Simulation summary

Task: estimate the PBEsol result for trigonal SrAg2S2 (space group P-3m1, trigonal) (remark: doubtful).
Answer: total (electronic + ionic) dielectric constant 15

Q: What does PBEsol give for tetragonal Mg2AgInSe4 (space group I-42m, tetragonal) (under biaxial strain of -0.75% in the (100) plane) (remark: doubtful)?
A: The total (electronic + ionic) dielectric constant is 9.

Task: estimate the r2SCAN result for monoclinic ScVO4 (space group P2/c, monoclinic) (at p = 12 GPa) (remark: doubtful: two programs disagree under PBEsol).
Answer: total (electronic + ionic) dielectric constant 22

Task: estimate the r2SCAN result for In2AlGaP3As (space group Cm).
Answer: total (electronic + ionic) dielectric constant 12

Q: What does PBEsol+U give for rhombohedral SrNiF6 (space group R-3, rhombohedral) (constrained to the CaNiF6 lattice)?
A: The total (electronic + ionic) dielectric constant is 7.

Q: What does PBEsol give for ScAsO3 (space group R3m)?
A: The total (electronic + ionic) dielectric constant is 10.

Q: What does PBEsol give for orthorhombic Zr2TiPt3GeSi2 (space group Imm2, orthorhombic)?
A: The total (electronic + ionic) dielectric constant is 22.

Task: estimate the r2SCAN+D3(BJ) result for Sr2PdPtO6 (space group P312).
Answer: total (electronic + ionic) dielectric constant 10

Q: What does r2SCAN+D3(BJ) give for orthorhombic Li2H4O2BrI (space group Pmm2, orthorhombic)?
A: The total (electronic + ionic) dielectric constant is 12.

Q: What does PBEsol give for orthorhombic InGaSSe (space group Pmn2_1, orthorhombic)?
A: The total (electronic + ionic) dielectric constant is 18.

Task: estimate the r2SCAN+D3(BJ) result for monoclinic CsKAg2O4 (space group C2, monoclinic) (under biaxial strain of -3% in the (001) plane).
Answer: total (electronic + ionic) dielectric constant 7

Q: What does r2SCAN+D3(BJ) give for orthorhombic SrAgAsO4 (space group Cmcm, orthorhombic)?
A: The total (electronic + ionic) dielectric constant is 10.

Q: What does PBEsol give for cubic RbCaIrH6 (space group F-43m, cubic)?
A: The total (electronic + ionic) dielectric constant is 13.

Q: What does PBEsol give for rhombohedral NaSc2BiO6 (space group R3, rhombohedral)?
A: The total (electronic + ionic) dielectric constant is 15.

Q: What does r2SCAN give for tetragonal Li2AgSbS4 (space group I-42m, tetragonal)?
A: The total (electronic + ionic) dielectric constant is 8.

Task: estimate the PBEsol result for tetragonal Ti2PdPtGe2 (space group P-4m2, tetragonal) (remark: doubtful).
Answer: total (electronic + ionic) dielectric constant 25